At the r2SCAN+D3(BJ)-ATM level, orthorhombic La3Cu2Sn2 (100) [Immm] (film thickness 8.8 Å) shows a density of states N(E) averaged over approximately EF ± 0.2 eV of 0.706 states/eV per atom, a near-EF spin polarization of 34.88 % and a highest spin moment of any atom of 0.210 Bohr magnetons.
According to r2SCAN, Al substituting for Ni in Hf4NiSi [P4/mcc] (1 in 4) has a substitutional energy of 0.3 eV.
According to HSE06, P substituting for N (next to 6 Nb) in ZrNb3N4 [P-6m2] (1 in 16) has a density of states N(E) averaged over approximately EF ± 0.4 eV of 0.201 states/eV per atom.
At the HSE06 level, a neutral C interstitial (C_i) in hexagonal MoCr2 [P6_3/mmc] (Cr-rich case, periodic cell with 36 atoms) (remark: doubtful: it includes the strain energy of another functional's geometry) shows a defect formation enthalpy ΔHf of -0.3 eV.
According to r2SCAN, NaCl-type SnAs has a lattice parameter a of 5.750 Å. In the lab, it shows a = 5.69 Å (NaCl type (B1)).
At the r2SCAN+SOC level, Mg4In3 [P63/m] (remark: doubtful: it includes the strain energy of another functional's geometry) shows a formation energy of -0.1 eV atom⁻¹.
At the r2SCAN+SOC level, a neutral C interstitial (C_i) in orthorhombic Nb12InSb3 [Pmmm] (32-atom host supercell) (remark: doubtful: the average over energy may be far from the value at the Fermi level itself, and can even change the other way) shows a density of states N(E) averaged over approximately EF ± 0.4 eV of 0.656 states/eV per atom.
According to HSE06, O at the S position (OS) (next to 4 Bi) in orthorhombic SrBi2S4 [Cmcm] (on 1 of 16 sublattice sites) (remark: doubtful: the cell's symmetry or starting geometry may have kept it from a lower structure) has a theoretical widest DOS gap near the Fermi level EF of 1.567 eV and a theoretical E_LUMO − E_HOMO of 1.567 eV.